Simulation summary

compound; symmetry; system; method; remark; association energy for Mg_Hf[0] + Ta_Hf[1+] → (Mg_Hf-Ta_Hf)[1+] (energy cost of separating the pair) [eV]
monoclinic HfO2; P21/c; Mg_Hf-Ta_Hf associate; DFT-r2SCAN; the host may rearrange around Mg_Hf–Ta_Hf(+1); 0.19